Computed values

## AsBaCd2P (No. 99)
DFT (PBEsol) results
remark: doubtful: the gap is so narrow that the bands may be inverted
hole mass (harmonic mean over directions): 0.263 m_e

## Pb2HfSnO6 (Fm-3m), at 4.5 GPa
optB88-vdW results
remark: doubtful
hole mass (harmonic mean over directions): 0.798 m_e

## LuNbO4 (No. 115)
SCAN results
hole mass (harmonic mean over directions): 1.503 m_e

## HgZn3Te4 (P3m1), -1.5% biaxial strain in the (11-20) plane
DFT (PBEsol) results
hole mass (harmonic mean over directions): 0.150 m_e
energy relative to the unstrained cell: 3.981 meV/atom
mean in-plane stress, positive in tension: -1.254 GPa

## Y2Sc2InN5 (R3m)
DFT (PBEsol) results
hole mass (harmonic mean over directions): 0.411 m_e

## InN3ScY (No. 156)
DFT (PBE) results
remark: doubtful
hole mass (harmonic mean over directions): 0.432 m_e

## HfO6Pb2Ti (No. 160)
DFT-LDA results
hole mass (harmonic mean over directions): 0.618 m_e

## S2ScTl (No. 194), ε_biax = +2.4% in the (10-10) plane, all other strains zero
TPSS results
hole mass (harmonic mean over directions): 0.365 m_e
energy relative to the unstrained cell: 9.278 meV/atom
mean in-plane stress, positive in tension: 2.796 GPa

## AlGa2In2P5 (No. 160), -3.6% (0001) biaxial strain
r2SCAN meta-GGA results
hole mass (harmonic mean over directions): 0.314 m_e
energy relative to the unstrained cell: 34.06 meV/atom
mean in-plane stress, positive in tension: -7.003 GPa

## HfO6Sr2Ti (No. 124)
DFT (PBE) results
remark: doubtful
hole mass (harmonic mean over directions): 2.088 m_e

## Cu2InAlO4 (P2/m)
DFT-LDA results
hole mass (harmonic mean over directions): 1.090 m_e

## SrZrO2Br2 (P4mm)
PBE+D3(BJ) results
remark: doubtful
hole mass (harmonic mean over directions): 1.625 m_e

## Cd6SeTe5 (No. 157), +2.4% (0001) biaxial strain
r2SCAN meta-GGA results
hole mass (harmonic mean over directions): 0.221 m_e
energy relative to the unstrained cell: 8.213 meV/atom
mean in-plane stress, positive in tension: 1.676 GPa

## Br4KSc (No. 65)
DFT-LDA results
hole mass (harmonic mean over directions): 2.013 m_e

## Mg2O5Zn3 (No. 160)
vdW-DF-cx results
hole mass (harmonic mean over directions): 0.808 m_e

## S6Sn2Zr (No. 12)
DFT-LDA results
hole mass (harmonic mean over directions): 1.082 m_e